{"compound": "Ag₇Zr₆F₃₁", "space_group": "R3̄, #148", "system": "under uniaxial strain of +0.5% in the [112̄0] direction", "method": "GGA-PBEsol", "energy relative to the unstrained structure [meV/atom]": 0.077, "uniaxial tensile stress (negative in compression) [GPa]": 0.396}
{"compound": "HfPdAg", "space_group": "I4mm, #107", "method": "BLYP", "electronic density of states near the Fermi level (within about 0.2 eV) [states/eV per atom]": 0.399, "mean magnitude of the group velocity on the Fermi surface [10⁵ m/s]": 5.177}
{"compound": "C₈H₄As₂", "space_group": "P2₁/c, #14", "system": "pressure: 3 GPa", "method": "r2SCAN+D3(BJ)", "average volume per atom [A^3/atom]": 12}
{"compound": "CCl₃F₃Si", "space_group": "C2/m, #12", "system": "under uniaxial strain of +0.8% in the [100] direction", "method": "r2SCAN+D3(BJ)-ATM", "remark": "doubtful", "average electron effective mass [m_0]": 2.13}
{"compound": "NdMgPO", "space_group": "R-3m", "system": "+0.8% biaxial strain in the (11-20) plane", "method": "GGA-PBEsol", "magnetic moment per atom [Bohr magnetons per atom]": 0.8}
{"compound": "Ru₅CoAl₄", "space_group": "P4/mmm, #123", "method": "r²SCAN", "magnetic moment per atom [Bohr magnetons per atom]": 0.4}
{"compound": "Rb₂NiCl₅", "space_group": "I4mm, #107", "method": "GGA-PBEsol", "formation energy [eV/atom]": -1.3}
{"compound": "ZrGeSiN₄", "space_group": "Imma, #74", "system": "+0.5% isotropic strain within the (001) plane", "method": "MACE-MPA-0 (machine-learned potential)", "average volume per atom [A^3/atom]": 11}
{"compound": "YOCl (yttrium oxychloride)", "space_group": "R3̄m, #166", "expt.": "a = 3.776, c = 27.95 Å (trigonal, YOF type, single crystal)", "method": "HSE06+D3", "lattice parameter a [Å]": 3.776, "c lattice constant [Å]": 28.32, "crystal density [g cm⁻³]": 3.998, "average nearest-neighbor distance ⟨d_NN⟩ [Å]": 2.430}
{"compound": "4H-zinc sulfide", "system": "+1% isotropic strain within the (112̄0) plane", "expt.": "unstrained ZnS (4H, P63mc): band gap = 3.85 eV", "method": "v2-sregTM", "theoretical electronic band gap [eV]": 2.2}
{"compound": "C₂₀H₁₄S₂", "space_group": "P2₁/c, #14", "system": "pressure: 1 GPa", "method": "rVV10", "directionally averaged hole effective mass (harmonic mean) [m_0]": 1.908}
{"compound": "LiGe₂P₃", "space_group": "Imm2, #44", "method": "HSE", "average volume per atom [A^3/atom]": 20}